In$_5$As$_3$S$_3$ in Pmm2, +3.6% equibiaxial strain in (010) by r2SCAN meta-GGA -> volume per atom 30.3 Å3/atom